First-principles data

We ran LAK with a full core hole on r2SCAN geometries on an O atom (neighbours Ga at 1.82 Å (which has 4 O), Ga at 1.85 Å (4 O), Ga at 1.91 Å (4 O); 2.44 Å from the defect) at an O vacancy (charge +2; the missing O was bonded to 3 Ga; nearest metals Ga at 2.1 Å, Ga at 2.4 Å, Ga at 3.0 Å, Ga at 3.1 Å and Ga at 3.6 Å) in amorphous In-Ga oxide (In:Ga = 1:5) (1 eV broadening, energy scale calibrated to ZnO's measured peak) (remark: not checked against measurements; a learned potential made the glass; includes a lasting rearrangement of the glass) and found that its cross section at the 1st of 2 maxima in the O K-edge NEXAFS spectrum is 1.06 Mb and its cross section at the 2nd of 2 maxima in the O K-edge NEXAFS is 1.04 Mb. When an orthorhombic (Pca2_1) ZrO2(111) ferroelectric capacitor with Ru(0001) electrodes at zero bias (6 cation planes thick, hcp Ru strained to fit the film, abrupt single-domain model, polarization counted from cubic fluorite, with 1/2 O added for each outermost cation at its top interface, at the bottom electrode) is calculated with TASK on r2SCAN+rVV10 geometries (remark: the same calculation in r2SCAN+rVV10 missed its lab check; includes any change in the interface's bonding), the change in the interfacial barrier E_C − E_F on ferroelectric switching (P away from minus toward the electrode) is -0.22 eV. When substitutional arsenic on the gallium site (As_Ga) in zinc blende gallium phosphide (charge -1, spin 1/2, about C3v symmetry, nucleus: As with 3 P at 2.40 to 2.42 Å, part of the defect and with the most spin) is calculated with PBEsol on HSE06 geometries (remark: a mean over unlike nuclei or directions; the isotropic part lacks core polarization; in a test radical the isotropic part was over 25% off the all-electron value), the isotropic hyperfine coupling to arsenic-75 is 1249 MHz and the axial hyperfine interaction parameter b for ⁷⁵As (where A∥ = a + 2b) is 88.5 MHz. We ran rev-vdW-DF2 on the band of the Ga-O stretch of OH bonded to Ga and Mo (one mode per cell) at the reacting site before the step O-H* + O-MoO2Cl* → (O)2MoO2* + HCl (earlier: MoO2Cl2 binds at O-H and loses Cl as HCl) on amorphous InGaZnO4 with a surface OH density of 6.9 nm⁻² (slab model with a cell area of 1.2 nm²) (remark: not checked against measurements; one small patch, and a learned potential made the glass) and found that its infrared band strength per cell for out-of-plane polarisation is 18 km/mol. We ran PW6B95-D3(BJ)//ωB97X-D3(BJ) on the product complex of the gas-phase abstraction Ru(C2H5)Cp(CO)2 + F → Ru(CH3CH)Cp(CO)2 + HF (doublet state) (remark: not checked against measurements) and found that its enthalpy change from the free reactants at 298 K is -197.7 kJ/mol. When an O atom (bonded to 1 Ga and 3 Zn; 2.61 Å from the defect) at interstitial H (charge -1; as a hydroxyl; nearest metals Zn at 2.2 Å, Zn at 2.4 Å, Zn at 2.4 Å, Zn at 2.4 Å and Zn at 2.7 Å) in amorphous Ga-Zn-O with Ga:Zn = 1:2 is calculated with HSE06 on r2SCAN geometries (remark: such values missed their lab check; a learned potential made the glass; metals trap two of the electrons, and in HSE06 such forms are almost never as stable as charge +1; includes a lasting rearrangement of the glass), the nuclear quadrupole coupling constant C_Q of ¹⁷O is 2.77 MHz. We ran r2SCAN with HSE06 band edges on substitutional lithium on the boron site (Li_B) in Al7BN8 (Cm, monoclinic) (chemically ordered alloy, elemental reservoirs (Δμ_i = 0 for all species)) (remark: not converged with the cell's size; not checked against measurements) and found that its defect formation energy with E_F halfway between the VBM and CBM is 0.40 eV and its favoured charge state with the Fermi energy at the middle of the band gap is -2 e. We ran DFT-HSE06 on a fluorine–lutetium defect pair (F_O–Lu_Hf) in baddeleyite-type hafnium oxide (charge +1, spin 1/2, on the O site with 3 Hf at a mean 2.08 Å, about C1 symmetry, nucleus: Hf with 7 O at 2.04 to 2.26 Å, 3.51 Å from the atom with the most spin) (remark: the isotropic part lacks core polarization) and found that its ¹⁷⁷Hf A-tensor eigenvalue of smallest magnitude is -3.88 MHz, its ¹⁷⁷Hf HFC principal value A_ii (second largest in magnitude) is -3.99 MHz and its hafnium-177 hyperfine interaction tensor eigenvalue farthest from zero is -4.10 MHz. We ran TASK on a V_N–O pair near the Si3N4/Al0.25Ga0.75N heterointerface on the polar faces (3.9 Å from interface 1 on the Al0.25Ga0.75N side, metal-face Al0.25Ga0.75N(0001) in contact with Si3N4) (remark: one site in one model; the same calculation in HSE06 missed its lab check) and found that its ε(+1/-1) − E_VBM, Al0.25Ga0.75N is 3.61 eV. We ran LAK on r2SCAN geometries on an O atom (bonded to 3 In and 1 Zn; 3.97 Å from the defect) at interstitial H (charge -1; as H on metal; nearest metals Zn at 1.8 Å, In at 1.9 Å, Zn at 2.3 Å, Zn at 2.9 Å and In at 3.5 Å) in amorphous In-Zn-O with In:Zn = 2:1 (remark: such values missed their lab check; a learned potential made the glass; usually not the lowest form at this charge) and found that its nuclear quadrupole coupling constant C_Q of ¹⁷O is 2.16 MHz. We ran DFT-r2SCAN on interstitial H (charge -1; with two electrons trapped on metals) in non-crystalline In–Ga–Zn oxide with [In]:[Ga]:[Zn] = 1:4:1 (remark: not checked against measurements; a learned potential made the glass; without the cell's charged background, about 0.2 eV higher per unit of positive charge; with the core hole its sign may differ; some sites may ionize in a larger cell; some sites aren't minima in HSE06; most sites include a lasting rearrangement of the glass; most sites are probably less stable than at charge +1) and found that its initial-state ΔE_B(O 1s) (mean for non-hydroxyl O within 4 Å of the defect, referenced to the same atoms in the defect-free cell, averaged over 34 sites) is -0.09 eV, its initial-state O 1s BE shift (avg. over non-OH O within 4 Å of the defect vs. same atoms without it, min. of 34 sites) is -0.37 eV and its initial-state O 1s binding energy shift (averaged over non-hydroxyl O within 4 Å of the defect, relative to the same atoms in the defect-free structure, maximum of 34 sites) is 0.29 eV. When an aluminum–titanium defect pair (Al_Si–Ti_Hf) in hafnon (hafnium silicate) (charge +1, spin 1, about C1 symmetry, nucleus: O with 1 Si at 1.65 Å, 1 Hf at 2.18 Å and 1 Ti at 2.29 Å, 4.03 Å from the atom with the most spin) is calculated with r2SCAN on HSE06 geometries (remark: in a test radical the isotropic part was over 25% off the all-electron value), the ¹⁷O Fermi contact term is -38.4 MHz and the ¹⁷O anisotropic HFCC A_aniso (A∥ = A_iso + 2A_aniso) is -26.8 MHz.